First-principles data

We ran DFT-PBE on a Bi-on-Te substitution in hexagonal cadmium(II) telluride (25% Bi doping, -3% biaxial strain in the (0001) plane) and found that its lattice constant a is 4.535 Å, its lattice constant c is 8.064 Å, its mean distance from the doped site to its 4 nearest neighbours is 2.960 Å and its change in volume per atom is 2.881 %. We ran SevenNet-l3i5 (machine-learned potential) on Ga3Al2As5 in Cm and found that its formation energy is -0.41 eV per atom.